Task: estimate the r2SCAN meta-GGA result for TaPt4 (space group No. 87).
Answer: B0 276 GPa

Task: estimate the r2SCAN meta-GGA result for Mn5Sc3Ti4O16 (space group No. 3).
Answer: shear elastic modulus 60 GPa and Young modulus 161 GPa

Task: estimate the rev-vdW-DF2 result for Pt4Br7F9 (space group No. 1).
Answer: ρ_calc 6.28 g/cc and energy relative to the most stable decomposition products 46 meV per atom

Task: estimate the r²SCAN+rVV10 result for Ta7Nb6Te26 (space group No. 40).
Answer: ρ_calc 7.59 g/cc, energy relative to the most stable decomposition products 34 meV per atom, cohesive energy Ec 4.66 eV per atom and density of states at the Fermi energy 0.14 per eV per atom

Q: What does r²SCANh give for SrCu16Be7SnSi7Te32 (space group No. 111)?
A: The ρ_calc is 5.56 g/cc and the energy relative to the most stable decomposition products is 42 meV per atom.

Task: estimate the r2SCAN meta-GGA result for InGa4N5 (space group P3m1).
Answer: volume per atom 12.2 Å³/atom

Q: What does r2SCAN meta-GGA give for CrAl2C2 (space group No. 5)?
A: The formation energy from the elements is 0.10 eV per atom.

Task: estimate the r2SCAN meta-GGA result for Hf2N(01-13) surface (space group No. 164).
Answer: work function 3.59 eV